First-principles data

monoclinic Gd2O3 (C2/m), Ce substituting for Gd (site 2 of 3), 1 in 12
functional: PBEsol
lattice constant a: 14.02 Å
lattice constant b: 3.553 Å
lattice constant c: 8.716 Å
mean distance from the doped site to its 7 nearest neighbours: 2.406 Å
change in volume per atom: 0.820 %

Pt₂PdIn₄, (101̄1)-oriented film, thickness: approx. 7 Å, indexing: ordered cell
functional: PBEsol
lattice constant a: 4.192 Å
lattice constant b: 19.25 Å
mean distance to the nearest neighbour: 2.692 Å
height between the outermost atoms: 5.481 Å

ZnIn₂S₂Se₂ (P1, no. 1), Cu_Zn defect, substituted fraction x = 1/5
functional: r²SCAN
lattice constant a: 5.585 Å
lattice constant b: 5.654 Å
lattice constant c: 6.913 Å
mean distance from the doped site to its 4 nearest neighbours: 2.359 Å
change in volume per atom: -0.513 %

PdCoGe (P6̄2m, no. 189), Fe_Co defect, substituted fraction x = 1/9
functional: r²SCAN
remark: not the ground state; doubtful: the cells may differ in a second way, such as a distortion that only some of them made, so their differences needn't come from the stated change
lattice constant a: 6.854 Å
lattice constant c: 3.058 Å
mean distance from the doped site to its 13 nearest neighbours: 2.795 Å
change in volume per atom: 1.145 %

Na₄MgSi₂Se₆ (C2, no. 5), In_Si defect, substituted fraction x = 1/4
functional: r²SCAN
lattice constant a: 7.697 Å
lattice constant b: 12.03 Å
lattice constant c: 7.132 Å
mean distance from the doped site to its 4 nearest neighbours: 2.582 Å
change in volume per atom: 3.039 %

Sr₂Ni₃AuSb₄ (C222, no. 21)
functional: r²SCAN
lattice constant a: 6.461 Å
lattice constant b: 6.467 Å
lattice constant c: 10.40 Å

MnCo3Ga2 (Cmmm)
functional: PBEsol
lattice constant a: 3.969 Å
lattice constant b: 11.89 Å
lattice constant c: 2.881 Å
density: 9.068 g/cm³
mean distance to the nearest neighbour: 2.429 Å
shortest distance between two atoms: 2.407 Å

Ag₆SnBi (P4/mmm, no. 123)
functional: r²SCAN
lattice constant a: 4.327 Å
lattice constant c: 8.383 Å
density: 10.31 g/cm³
mean distance to the nearest neighbour: 2.981 Å
mean distance from Bi to its 12 nearest neighbours: 3.068 Å

1T-SnSe₂ (P3̄m1, no. 164), vanadium substituting for Sn, 25% V doping
functional: r²SCAN+D3(BJ)
lattice constant a: 3.819 Å
lattice constant c: 5.797 Å
mean distance from the doped site to its 6 nearest neighbours: 2.564 Å
change in volume per atom: -7.015 %

Cr5BSi3 (P63/mcm), Ti substituting for Cr (8-fold site), 1 in 20
functional: PBEsol
lattice constant a: 6.954 Å
lattice constant c: 4.677 Å
mean distance from the doped site to its 8 nearest neighbours: 2.461 Å
change in volume per atom: 1.258 %

wurtz-stannite Ag₂CdGeS₄, Re_Ge defect, substituted fraction x = 1/4
functional: r²SCAN
lattice constant a: 7.830 Å
lattice constant b: 7.078 Å
lattice constant c: 6.652 Å
mean distance from the doped site to its 4 nearest neighbours: 2.243 Å
change in volume per atom: 0.227 %

Heusler FeCo₂Ge (Fm3̄m, no. 225), Au_Ge defect, substituted fraction x = 1/8
functional: r²SCAN
lattice constant a: 5.712 Å
mean distance from the doped site to its 8 nearest neighbours: 2.573 Å
change in volume per atom: 0.424 %